Simulation summary

1. AgTcO4 (I41/a, No. 88), (001)-oriented surface, 8.3 Å thick: DFT-LDA calculated smallest valence-to-conduction band gap at the same k-point 1.036 eV